When Sc2Zn3Ge in Fmmm is calculated with DFT-r2SCAN, the DOS near EF (about ±0.4 eV) is 0.516 states/eV per atom.

When Fe substituting for Ge in Hf2Ge in I4/mcm (1 in 8) is calculated with r2SCAN+rVV10, the DOS near EF (about ±0.4 eV) is 0.703 states/eV per atom.